Computed values

DFT (r2SCAN) gives FeRuIr2 (P4/mmm) a C11 of 592 GPa, a C12 of 106 GPa, a C13 of 201 GPa, a C33 of 455 GPa, a C44 of 202 GPa and a C66 of 151 GPa.
r²SCAN+U predicts that MnIn2GaO6 (P1) has a C24 of 14.4 GPa, a C25 of -3.4 GPa, a C26 of 5.0 GPa, a C34 of 2.8 GPa, a C35 of -14.4 GPa and a C36 of 2.6 GPa.
r²SCAN+U predicts that CrP4O12 (P-1) has a C44 of 42.1 GPa, a C55 of 36.5 GPa, a C66 of 26.4 GPa, a C14 of 0.0 GPa, a C15 of -8.8 GPa and a C16 of -12.6 GPa.
r²SCAN+rVV10 predicts that C5H7CdCl2N3O3 (P-1) has a C11 of 24.0 GPa, a C12 of 13.2 GPa, a C13 of 15.7 GPa, a C22 of 33.5 GPa, a C23 of 17.3 GPa and a C33 of 49.4 GPa.